First-principles data

1. pair of bare Cu(111) and, as its reference, amorphous Al2O3 with 7.2 OH/nm², initial uptake of pentakis(dimethylamido)tantalum with no inhibitor, precursor partial pressure 10 Pa: transition-state theory on rev-vdW-DF2//r2SCAN+rVV10 (no better than guessing on published processes) (remark: this method missed its lab check on sticking probabilities; first steps on ideal surfaces, not a film's selectivity; one patch of a glass that a learned potential made; the slab has a lower form; this approach missed its lab check on selectivity; uptake on Cu(111) may be too high) orders of magnitude by which uptake on Cu(111) is faster than on Al2O3 at 150 °C -0.9, orders of magnitude by which uptake on Cu(111) is faster than on Al2O3 at 250 °C -1.8, orders of magnitude by which uptake on Cu(111) is faster than on Al2O3 at 350 °C -2.3